Simulation summary

Formula, System, Functional, Remark, Harmonic wavenumber [cm-1]
α-cristobalite SiO2(101) with 4.9 single silanols per nm², "band of the bend of OH bonded to Si (mixed with the Si-O stretch of OH bonded to Si; motion of the slab's own bonds; the higher in wavenumber of 2 such; one mode per cell) at the reacting site after the step O-H* + MoOCl4 → O-MoOCl3* + HCl, 1.6 nm² cell", GGA-PBEsol, such values missed their lab check in r2SCAN+rVV10; the product may have lower forms, 942